Calculated properties

According to r2SCAN meta-GGA, La5AgAu4 in P4/mmm, no. 123 has a n(Au 5d) per atom summed over filled states of 9.6 and a DOS-weighted average of E − EF over occupied Au 5d states of -4.84 eV.
According to r2SCAN meta-GGA, La4NiIr3 in Pmm2 has a n(La 5d) per atom summed over filled states of 2.2, a DOS-weighted average of E − EF over occupied La 5d states of -2.43 eV, a n(La 4f) per atom summed over filled states of 0.2, a DOS-weighted average of E − EF over occupied La 4f states of -1.78 eV, a n(Ni 3d) per atom summed over filled states of 8.9 and a DOS-weighted average of E − EF over occupied Ni 3d states of -1.56 eV.
At the r2SCAN meta-GGA level, KTa(AsO4)2 in C2/m, no. 12 shows a n(K 3p) per atom summed over filled states of 6.0, an occupied K 3p band center relative to the valence band maximum of -10.62 eV, a n(Ta 5d) per atom summed over filled states of 2.3, an occupied Ta 5d band center relative to the valence band maximum of -4.33 eV, a n(As 4s) per atom summed over filled states of 0.5 and an occupied As 4s band center relative to the valence band maximum of -8.56 eV.
At the r2SCAN+U level, V6O13 in Fmmm shows a n(V 3d) per atom summed over filled states of 2.9, a DOS-weighted average of E − EF over occupied V 3d states of -4.49 eV, a n(O 2p) per atom summed over filled states of 4.8 and a DOS-weighted average of E − EF over occupied O 2p states of -4.43 eV.
According to r2SCAN meta-GGA, Sc3TiZn4 in P4/mmm, no. 123 has a n(Sc 3d) per atom summed over filled states of 2.2, a DOS-weighted average of E − EF over occupied Sc 3d states of -1.59 eV, a n(Ti 3d) per atom summed over filled states of 3.2, a DOS-weighted average of E − EF over occupied Ti 3d states of -1.33 eV, a n(Zn 3d) per atom summed over filled states of 9.9 and a DOS-weighted average of E − EF over occupied Zn 3d states of -7.26 eV.
According to r2SCAN meta-GGA, TlAg2F6 in P21/c has a n(Tl 6s) per atom summed over filled states of 0.7, a DOS-weighted average of E − EF over occupied Tl 6s states of -6.71 eV, a n(Tl 6p) per atom summed over filled states of 0.5, a DOS-weighted average of E − EF over occupied Tl 6p states of -4.66 eV, a n(Ag 4d) per atom summed over filled states of 9.6 and a DOS-weighted average of E − EF over occupied Ag 4d states of -1.92 eV.
According to r2SCAN meta-GGA, Yb2Ru2O7 in Fd-3m has a n(O 2p) per atom summed over filled states of 4.9 and a DOS-weighted average of E − EF over occupied O 2p states of -4.24 eV.
At the r2SCAN meta-GGA level, CsRbGa2As2O7 in Imm2, no. 44 shows a n(O 2p) per atom summed over filled states of 5.0 and an occupied O 2p band center relative to the valence band maximum of -2.66 eV.